AuSrSi₃ (I4mm), palladium-for-gold substitution (Pd_Au), at a (001) biaxial strain of +0.75% (ordered structure's axes), site fraction 1/9
functional: DFT-PBEsol
unit-cell edge length a: 4.413 Å
cell length c: 9.774 Å
average distance from the dopant site to its 5 nearest neighbors: 2.429 Å
atomic volume change ΔΩ/Ω0: -0.113 %

In₄Te₂SeS (P3m1), bromine-for-sulfur substitution (Br_S), 1/4 substitution
functional: PBE+D3(BJ)
unit-cell edge length a: 4.180 Å
cell length c: 16.91 Å
average distance from the dopant site to its 3 nearest neighbors: 2.869 Å
atomic volume change ΔΩ/Ω0: 1.496 %

tetragonal WSi₂
functional: DFT-PBEsol
unit-cell edge length a: 3.202 Å
cell length c: 7.816 Å
mass per unit volume: 9.944 g/cm³
mean nearest-neighbour distance: 2.594 Å
min. internuclear distance: 2.587 Å
measured: a = 3.21, c = 7.829 Å (tetragonal), density 9.87 g/cm³ (tetragonal, theoretical density)

Al3NP2 (P3m1), O substituting for N, 1 in 4
functional: DFT-r2SCAN
unit-cell edge length a: 3.758 Å
cell length c: 8.783 Å
average nearest-neighbor distance at the doped site: 1.735 Å
atomic volume change ΔΩ/Ω0: 6.628 %

WMoSe3Te (P3m1), Ta substituting for W, 1 in 4
functional: rev-vdW-DF2
unit-cell edge length a: 3.384 Å
cell length c: 13.18 Å
average distance from the dopant site to its 6 nearest neighbors: 2.663 Å
atomic volume change ΔΩ/Ω0: 0.592 %

HfTi₂CN₂ (Imm2), manganese-for-titanium substitution (Mn_Ti) (site 2 of 2), 1/10 substitution
functional: DFT-PBEsol
unit-cell edge length a: 3.085 Å
b-axis lattice constant: 4.311 Å
cell length c: 9.267 Å
average distance from the dopant site to its 6 nearest neighbors: 2.172 Å
atomic volume change ΔΩ/Ω0: -0.247 %

BiMn2SbO6 (R3)
functional: DFT-PBE
unit-cell edge length a: 5.599 Å
cell length c: 14.09 Å

L21 TiRh₂Mn
functional: DFT-PBEsol
unit-cell edge length a: 6.062 Å

MoWS₂Se₂ (P3m1)
functional: PBE+D3(BJ)
unit-cell edge length a: 3.214 Å
cell length c: 24.86 Å

ZrTi₂CN₂ (I4mm)
functional: DFT-r2SCAN
unit-cell edge length a: 3.111 Å
cell length c: 13.32 Å
mass per unit volume: 5.848 g/cm³
mean nearest-neighbour distance: 2.114 Å
min. internuclear distance: 2.057 Å

fcc Pd
functional: DFT-r2SCAN
unit-cell edge length a: 3.908 Å
mass per unit volume: 11.84 g/cm³
mean nearest-neighbour distance: 2.764 Å
min. internuclear distance: 2.764 Å
measured: a = 3.89 Å (fcc), density 12 g/cm³ (cubic, 293 K)

ordered Ga₀.₇₅Al₀.₂₅N (P3m1)
functional: DFT-PBE
unit-cell edge length a: 3.197 Å
cell length c: 10.39 Å